1. AuAg₆ (R3̄m): r2SCAN V/N 17.5 Å³/atom
2. Ag₂HfSO₆ (Fm3̄m), under 10 GPa: PBEsol (remark: doubtful) orientationally averaged effective hole mass (harmonic average) 3.104 mₑ
3. Mo₂Ir₃Ni₃ (P6̄m2): r2SCAN enthalpy of formation -0.20 eV per atom
4. silver orthoarsenate (P4̄3n), under 4 GPa: r2SCAN average DOS within approximately ±0.4 eV of the Fermi level 0.250 states/eV per atom